Computed values

La2PdSb2(11-28) slab (space group P6_3mc), La2PdSb2 termination above La2PdSb2
functional: r2SCAN+rVV10
mean specific surface energy: 1.04 J m-2
average of the principal surface stresses (mean of both faces, tension positive): 0.6 N/m

Mg2InSbO6(11-20) slab (space group R3), O termination above O and O and, on the other side, O termination above O, O and Mg2InSb
functional: DFT-r2SCAN
mean specific surface energy: 1.69 J m-2
energy of occupied surface states above the valence band maximum: 0.97 eV
lowest empty surface level below the bottom of the conduction band: 0.17 eV
average of the principal surface stresses (mean of both faces, tension positive): 1.6 N/m

Fe8Al(100) slab (space group I4/mmm), Fe2Al termination above 3 Fe and, on the other side, 3 Fe termination above 3 Fe
functional: DFT-r2SCAN
mean specific surface energy: 2.26 J m-2
average of the principal surface stresses (mean of both faces, tension positive): 2.0 N/m

PbCo2(HPO3)3(111) slab (space group Cm), O termination above H, P (out of PO2), 2 O, Co, 2 O, P and H and, on the other side, O termination above P, 2 O (out of PO2), H and Pb
functional: r2SCAN+U
mean specific surface energy: 0.57 J m-2
average of the principal surface stresses (mean of both faces, tension positive): 0.2 N/m